compound, space group, system, method, remark, result
SnCdPb2Te4, "R3m, No. 160", "(11-20) face, film 8.9 angstroms in thickness", DFT-HSE06, -, calculated VBM–CBM gap 1.2 eV
Nb5Te4, "I4/m, No. 87", "Nb-site Re (Re(Nb)) (12-fold site), substitution level 1/25", DFT (LDA), -, density of electronic states g(E) within roughly 0.4 eV on either side of the Fermi level 0.566 states/eV per atom
Ru2Cr, "C2/m, No. 12", "(100) face, film 13.9 angstroms in thickness", HSEsol, -, calculated VBM–CBM gap 0.0 eV
SrCF, C2/m, "(010) surface, 4.1 Å film", HSEsol, doubtful: it includes the strain energy of another functional's geometry, surface energy γ 0.6 J m⁻²
NbAlSrO5, "C2/c, No. 15", -, SevenNet-0 (machine-learned potential), -, enthalpy of formation -2.9 eV atom⁻¹
In5As3S3, Pm, "Sn substituting for In (next to 4 As), 1 in 15", DFT-HSE06, doubtful, energy of substitution 1.4 eV
Ni2Cu, C2/c, "(110) surface, 10.7 Å film", PET-OMat-S (machine-learned potential), -, surface energy γ 2.1 J m⁻²
MoHfSb, "I4/mmm, No. 139", -, OFR2, doubtful: it includes the strain energy of another functional's geometry, enthalpy of formation -0.3 eV atom⁻¹